Simulation summary

We ran r2SCAN molecular dynamics on the recoil ejection of AlBr from the surface of initially adsorbate-free Al(111) slab with Br added at an areal density of 1.2 nm⁻² (kick along the outward normal to the group AlBr as a whole, which has 6 Al-Al bonds to the surface and whose Al lies 2.37 Å below the highest atom, 0.83 nm² cell at 0 K, one trajectory after a recoil of 2.963 eV) and found that its normal component of the AlBr kinetic energy after 23.37 fs is 2.84 eV, its normal component of the AlBr kinetic energy after 46.72 fs is 2.45 eV, its normal component of the AlBr kinetic energy after 70.09 fs is 1.85 eV, its normal component of the AlBr kinetic energy after 101.26 fs is 1.11 eV, its normal component of the AlBr kinetic energy after 144.11 fs is 0.54 eV and its normal component of the AlBr kinetic energy after 202.55 fs is 0.30 eV.